Computed values

Calculations on the complex formed by a Zr substitutional on Al and a Zr substitutional on Al in α-alumina (charge 0, atom: Zr with 6 O at 2.07 to 2.17 Å and 1 Zr at 2.61 Å, part of the defect) with r²SCAN ΔSCF (remark: such values missed their lab check, which had only other elements; the ground state's spin is unsure) yield a Zr 3d initial-state CLS vs. Zr_Al (q = +1) of -2.74 eV.